Compound	Symmetry	Case	Functional	Result
CuInO2	P3m1	at the lattice parameters of CuGaO2	PBE+U	density of states within about 0.2 eV of the Fermi energy 0.388 states/eV per atom; Fermi velocity averaged over the Fermi surface 2.099 10⁵ m/s
WC-type MoN	P-6m2	-	DFT-LDA	density of states within about 0.2 eV of the Fermi energy 0.557 states/eV per atom; Fermi velocity averaged over the Fermi surface 6.149 10⁵ m/s
ZrNb3Al2C2	P3m1	at p = 1.5 GPa	DFT (PBEsol)	density of states within about 0.2 eV of the Fermi energy 0.387 states/eV per atom
Ti3Pt3Ga2B	Amm2	-	DFT (PBE)	density of states within about 0.2 eV of the Fermi energy 0.793 states/eV per atom